r2SCAN gives cubic Ti13Mo4Pt15N6(110) surface in Pm-3m a work function Φ of 4.14 eV. r2SCAN gives orthorhombic dicobalt germanide(013) surface in Pnma a work function Φ of 4.67 eV. r2SCAN predicts that the (100) surface of Ba4Ti2Nb4O13 in Fmm2 has a work function Φ of 0.92 eV. r2SCAN predicts that the (0001) surface of CsTh2Te3 in P-3m1 has a work function Φ of 1.52 eV. PBEsol gives orthorhombic YPd2Si(201) surface in Pnma a work function Φ of 3.94 eV. r2SCAN gives the (103) surface of VMo2Si6 in Immm a work function Φ of 4.39 eV. r2SCAN gives monoclinic Eu3(BO3)2(20-1) surface in C2/c a work function Φ of 2.45 eV. r2SCAN gives rhombohedral ErPt6Ga3(0001) surface in R-3c a work function Φ of 4.90 eV. r2SCAN gives monoclinic Pd16B3(010) surface in C2/c a work function Φ of 5.02 eV. r²SCAN+D4 gives orthorhombic AgTe(102) surface in Pmmn a work function Φ of 4.52 eV. r2SCAN gives tetragonal TaNi2Pt(112) surface in I4/mmm (spin-unpolarized) a work function Φ of 5.01 eV. r2SCAN predicts that tetragonal hafnium dinitride(111) surface in I4/mcm has a work function Φ of 4.52 eV.